First-principles data

Crystal & Symmetry & Case & Method & Remark & Result & observed \\
\hline
Co$_2$Ni & #8 & ε_[001] = +3%, uniaxial & vdW-DF-cx & - & magnetization M 1.30 μ_B/atom & - \\
GdCo$_{12}$Cu & #226 & - & PBE+U & - & E$_{form}$ -0.01 eV atom⁻¹ & - \\
CsHgSe & Cmcm & - & GGA-PBEsol & without LO-TO splitting & highest phonon wavenumber at q = 0 (without LO–TO splitting) 147 cm⁻¹ & - \\
Ga$_2$AlAs$_3$ & #44 & under biaxial strain of -1% in the (001) plane & SevenNet-l3i5 (machine-learned potential) & - & cell volume per atom 23.6 A^3/atom & - \\
CuAu-ordered Ga$_2$AsP & #115 & (001) in-plane biaxial strain of -4.5%, no out-of-plane cell relaxation & GGA-PBEsol & - & computed bandgap energy 0.69 eV & unstrained GaP0.5As0.5 (alloy, F-43m): band gap 2.05 eV \\
SrCaSn$_2$O$_6$ & #123 & - & vdW-DF-cx & - & computed bandgap energy 0.88 eV & - \\
GaAlN$_2$ & #156 & under biaxial strain of -0.8% in the (0001) plane & GGA-PBE & - & (0001) out-of-plane strain 0.376 % & - \\
SnSi$_5$Ge$_6$ & #8 & - & vdW-DF-cx & doubtful: the gap is so narrow that the bands may be inverted & harmonic average of the effective mass of holes over crystal directions 0.095 m_0 & - \\